Calculated properties

hydroxylated monoclinic HfO2(-111) surface (2.3 terminal OH/nm², 2.3 bridging OH/nm²), Hf atom (in C3H8HfN; bonded to N, and to 3 O of the surface) of the adsorbed product of the step O-H* + (O)2Hf(NEtMe)2* → (O)3Hf(NEtMe)* + HNEtMe (earlier: Hf(NEtMe)4 binds at O-H and loses NEtMe as HNEtMe, then the grafted group loses NEtMe as HNEtMe to another O-H), adsorbed at a surface density of 0.76 × 10¹⁴ per cm² | PBEsol ΔSCF on r²SCAN+rVV10 geometries (remark: not checked against measurements; the product may have lower forms; less sure for a transition metal in a compound) | Hf 4f7/2 core-level shift (CLS) referenced to Hf coordinated by 4 N in the free Hf(NEtMe)4 molecule: 0.69 eV
α-cristobalite SiO2(101) surface with 4.9 single silanol groups per nm², Hf atom (in C13H17Hf; bonded to 11 C, and to O of the surface) of the adsorbed product of the step O-H* + Hf(MeCp)2Me(OMe) → O-Hf(MeCp)2Me* + MeOH, adsorbed at a surface density of 0.61 × 10¹⁴ per cm² | HSE06 ΔSCF on r²SCAN+rVV10 geometries (remark: not checked against measurements; the product may have lower forms; less sure for a transition metal in a compound) | core-level Hf 4f7/2 binding-energy shift (relative to Hf bonded to O and 11 C in gaseous Hf(MeCp)2Me(OMe)): 0.51 eV